Computed values

compound  space group  functional  result
SnNa3RbO4  #88  r2SCAN  average Bader charge of Rb 0.83 e; average Bader charge of Na 0.86 e; average Bader charge of Sn 2.25 e; average Bader charge of O -1.42 e
Co3Fe  #11  r2SCAN  average Bader charge of Fe 0.20 e; average Bader charge of Co -0.07 e
In2Zn2RbF7  #155  r2SCAN  average Bader charge of Rb 0.93 e; average Bader charge of Zn 1.45 e; average Bader charge of In 0.85 e; average Bader charge of F -0.79 e
Al4Au3PdLa2  #115  r2SCAN  average Bader charge of La 1.60 e; average Bader charge of Pd -1.56 e; average Bader charge of Au -2.63 e; average Bader charge of Al 1.56 e
NaIr2Ga2  P4/mbm  r2SCAN  average Bader charge of Na 0.80 e; average Bader charge of Ir -1.02 e; average Bader charge of Ga 0.62 e
C8H11ClCuN2O3S  #2  r²SCAN+rVV10  average Bader charge of N -1.21 e; average Bader charge of H 0.12 e; average Bader charge of Cu 1.11 e; average Bader charge of C 0.18 e; average Bader charge of O -1.40 e; average Bader charge of S 3.35 e
AuPdZrHf  #99  r2SCAN  average Bader charge of Hf 1.08 e; average Bader charge of Zr 1.07 e; average Bader charge of Pd -0.96 e; average Bader charge of Au -1.06 e
MnOAt2  #12  r²SCAN+U+rVV10  average Bader charge of Mn 1.52 e; average Bader charge of O -1.16 e; average Bader charge of At -0.18 e
C9H8S3  #19  r²SCAN+rVV10  average Bader charge of C -0.12 e; average Bader charge of H 0.07 e; average Bader charge of S 0.19 e
Pr3Si2O7Cl3  #4  r2SCAN  average Bader charge of Pr 2.28 e; average Bader charge of Si 3.32 e; average Bader charge of O -1.60 e; average Bader charge of Cl -0.76 e
AgLaSrS3  #63  r²SCAN+rVV10  average Bader charge of Ag 0.20 e; average Bader charge of Sr 1.57 e; average Bader charge of La 1.88 e; average Bader charge of S -1.21 e
Ga4Zn3Mg2  #69  r2SCAN  average Bader charge of Mg 1.57 e; average Bader charge of Zn -0.45 e; average Bader charge of Ga -0.44 e
Y6ScMg5  Immm  r2SCAN  average Bader charge of Y 0.94 e; average Bader charge of Sc -1.86 e; average Bader charge of Mg -0.75 e
V3MoRu2  P4/mmm  r2SCAN  average Bader charge of V 0.97 e; average Bader charge of Mo -0.58 e; average Bader charge of Ru -1.16 e
Ag3As (silver arsenide)  #221  r2SCAN  average Bader charge of Ag 0.11 e; average Bader charge of As -0.32 e
Mg2P2Se6  C2/m  r²SCAN+rVV10  average Bader charge of Mg 1.67 e; average Bader charge of P 0.43 e; average Bader charge of Se -0.70 e